Calculated properties

When monoclinic (P21/c) HfO2 with Ga on 12.5% of the cation sites and Nb on 12.5% of the cation sites (stress-free, one quasi-random Hf24Ga4Nb4O64 cell) is calculated with HSE06 on r2SCAN+rVV10 geometries (remark: not checked against measurements), the top of the occupied states relative to that of the polar Pca2_1 phase, anion-aligned is 0.01 eV and the CBO with respect to the polar Pca21 phase, aligned at the anions is -0.11 eV. We ran HSE06 on r2SCAN+rVV10 geometries on tetragonal Hf0.5Zr0.5O2 in P42/nmc with Y at 6.25% and Gd at 6.25% of the cation sites and O vacancies at 3.12% of the O sites for charge neutrality (fully relaxed, single Hf14Zr14Y2Gd2O62 SQS) (remark: not checked against measurements; the tetragonal cell is distorted, and is tetragonal only on average; nearer to cubic than to tetragonal; 4f levels left out) and found that its top of the occupied states relative to that of the polar Pca2_1 phase, anion-aligned is -0.02 eV and its CBO with respect to the polar Pca21 phase, aligned at the anions is 0.34 eV. When Pbcn-phase HfO2 with Y and Ta substituting 3.12% and 3.12% of the cations, respectively (fully relaxed, single Hf30YTaO64 SQS) is calculated with HSE06 on r2SCAN+rVV10 geometries (remark: not checked against measurements), the top of the occupied states relative to that of the polar Pca2_1 phase, anion-aligned is -0.38 eV and the CBO with respect to the polar Pca21 phase, aligned at the anions is 0.24 eV. When ZrO2:Ge (9.38 cat%) in the monoclinic P21/c phase (fully relaxed, single Zr29Ge3O64 SQS) is calculated with HSE06 on r2SCAN+rVV10 geometries (remark: not checked against measurements; the polar phase is strongly distorted), the top of the occupied states relative to that of the polar Pca2_1 phase, anion-aligned is 0.01 eV and the CBO with respect to the polar Pca21 phase, aligned at the anions is -0.24 eV. We ran HSE06 on r2SCAN+rVV10 geometries on Hf0.5Zr0.5O2:Sn (18.8 cat%) in the monoclinic P21/c phase (fully relaxed, single Hf13Zr13Sn6O64 SQS) (remark: not checked against measurements) and found that its top of the occupied states relative to that of the polar Pca2_1 phase, anion-aligned is 0.08 eV and its CBO with respect to the polar Pca21 phase, aligned at the anions is -0.11 eV. We ran HSE06 on r2SCAN+rVV10 geometries on Te-doped t-ZrO2 (P42/nmc, 6.25% Te on cation sites) (fully relaxed, single Zr30Te2O64 SQS) (remark: not checked against measurements) and found that its top of the occupied states relative to that of the polar Pca2_1 phase, anion-aligned is -0.11 eV and its CBO with respect to the polar Pca21 phase, aligned at the anions is 0.06 eV. We ran HSE06 on r2SCAN+rVV10 geometries on ZrO2:Si (3.12 cat%) in the monoclinic P21/c phase (fully relaxed, single Zr31SiO64 SQS) (remark: not checked against measurements) and found that its top of the occupied states relative to that of the polar Pca2_1 phase, anion-aligned is 0.05 eV and its CBO with respect to the polar Pca21 phase, aligned at the anions is -0.22 eV. When monoclinic (P21/c) Hf0.5Zr0.5O2 with Al on 6.25% of the cation sites and Ta on 6.25% of the cation sites (stress-free, one quasi-random Hf14Zr14Al2Ta2O64 cell) is calculated with HSE06 on r2SCAN+rVV10 geometries (remark: not checked against measurements), the top of the occupied states relative to that of the polar Pca2_1 phase, anion-aligned is 0.04 eV and the CBO with respect to the polar Pca21 phase, aligned at the anions is -0.19 eV. We ran HSE06 on r2SCAN+rVV10 geometries on gadolinium- and fluorine-doped Hf0.5Zr0.5O2 in the nonpolar Pbcn o-phase (6.25% of cation sites and 3.12% of anion sites, respectively) (fully relaxed, single Hf15Zr15Gd2O62F2 SQS) (remark: not checked against measurements; 4f levels left out) and found that its top of the occupied states relative to that of the polar Pca2_1 phase, anion-aligned is -0.34 eV and its CBO with respect to the polar Pca21 phase, aligned at the anions is 0.21 eV. When gadolinium and tantalum co-doped tetragonal-phase ZrO2 (P42/nmc), at 12.5% and 12.5% of cation sites, respectively (fully relaxed, single Zr24Gd4Ta4O64 SQS) is calculated with HSE06 on r2SCAN+rVV10 geometries (remark: not checked against measurements; 4f levels left out), the top of the occupied states relative to that of the polar Pca2_1 phase, anion-aligned is -0.11 eV and the CBO with respect to the polar Pca21 phase, aligned at the anions is 0.10 eV. We ran HSE06 on r2SCAN+rVV10 geometries on P42/nmc tetragonal ZrO2, Cd on 6.25% of cation sites, compensating O vacancies on 3.12% of O sites (fully relaxed, single Zr30Cd2O62 SQS) (remark: not checked against measurements) and found that its top of the occupied states relative to that of the polar Pca2_1 phase, anion-aligned is -0.04 eV and its CBO with respect to the polar Pca21 phase, aligned at the anions is 0.40 eV. We ran HSE06 on r2SCAN+rVV10 geometries on m-HfO2 (space group P21/c) with substitutional Al at 6.25% and Ti at 3.12% of cation sites plus charge-compensating vacancies at 1.56% of O sites (fully relaxed, single Hf29Al2TiO63 SQS) (remark: not checked against measurements) and found that its top of the occupied states relative to that of the polar Pca2_1 phase, anion-aligned is 0.13 eV and its CBO with respect to the polar Pca21 phase, aligned at the anions is 0.03 eV. When monoclinic (P21/c) Hf0.5Zr0.5O2 with Zn on 3.12% of the cation sites and compensating vacancies on 1.56% of the O sites (stress-free, one quasi-random Zr16Hf15ZnO63 cell) is calculated with HSE06 on r2SCAN+rVV10 geometries (remark: not checked against measurements), the top of the occupied states relative to that of the polar Pca2_1 phase, anion-aligned is -0.04 eV and the CBO with respect to the polar Pca21 phase, aligned at the anions is 0.19 eV. When monoclinic (P21/c) ZrO2 with Nd on 6.25% of the cation sites and compensating vacancies on 1.56% of the O sites (stress-free, one quasi-random Zr30Nd2O63 cell) is calculated with HSE06 on r2SCAN+rVV10 geometries (remark: not checked against measurements; 4f levels left out), the top of the occupied states relative to that of the polar Pca2_1 phase, anion-aligned is -0.03 eV and the CBO with respect to the polar Pca21 phase, aligned at the anions is 0.10 eV. We ran HSE06 on r2SCAN+rVV10 geometries on P21/c Hf0.5Zr0.5O2 co-doped with 12.5% Al on the cation sublattice and 6.25% F on the anion sublattice (fully relaxed, single Hf14Zr14Al4O60F4 SQS) (remark: not checked against measurements; a more distorted form of the stress-free polar phase is lower) and found that its top of the occupied states relative to that of the polar Pca2_1 phase, anion-aligned is 0.02 eV and its CBO with respect to the polar Pca21 phase, aligned at the anions is -0.07 eV. We ran HSE06 on r2SCAN+rVV10 geometries on P42/nmc tetragonal ZrO2, Ca on 3.12% of cation sites, compensating O vacancies on 1.56% of O sites (fully relaxed, single Zr31CaO63 SQS) (remark: not checked against measurements) and found that its top of the occupied states relative to that of the polar Pca2_1 phase, anion-aligned is -0.08 eV and its CBO with respect to the polar Pca21 phase, aligned at the anions is 0.41 eV.